Computed values

With HSE06, we obtain for a neutral scandium vacancy defect (Vac$_{Sc}$) in ScTiCu$_4$In$_2$ intermetallic (P4/mmm) (cell size N$_{atoms}$ = 32) a N(E) within ~0.4 eV of E$_F$ of 0.294 states/eV per atom.

With PBEsol, we obtain for a neutral scandium vacancy defect (Vac$_{Sc}$) in LaNO$_2$Sc$_2$ (P$\bar{3}$m1) (cell size N$_{atoms}$ = 24) a N(E) within ~0.4 eV of E$_F$ of 0.210 states/eV per atom.